{"formula": "MoWPt4Pd4", "sg": "P2/m", "case": "1 + 1 superlattice", "xc": "r2SCAN meta-GGA", "mean nearest-neighbour (NN) distance of tungsten for a coordination number of 12 [angstrom]": 2.756, "mean nearest-neighbour (NN) distance of molybdenum for a coordination number of 12 [angstrom]": 2.763}